First-principles data

crystal	space group	method	density of states within about 0.4 eV of the Fermi level [states/eV per atom]
monoclinic BaSr3Au4Si4	C2/m, monoclinic	DFT-PBEsol	0.632
orthorhombic MoCo3NiSi7	Pmm2, orthorhombic	MS2	0.273